amorphous hydrogenated silicon carbonitride (a-SiCN:H) containing 39 at.% hydrogen (Si$_{36}$N$_{22}$C$_{28}$H$_{54}$ model), one He atom | transition-state theory on rev-vdW-DF2 on r2SCAN+rVV10 geometries (remark: not checked against measurements; the glass is a bond-switching model; uncertain by an order of magnitude or more; a real film may be far more permeable) | log10 of the permeability in mol/(m s Pa) (dilute gas, 25 °C, median over 5 cells): -15.4 | log10 of the permeability in mol/(m s Pa) (dilute gas, 200 °C, median over 5 cells): -14.4 | log10 of the permeability in mol/(m s Pa) (dilute gas, 400 °C, median over 5 cells): -13.9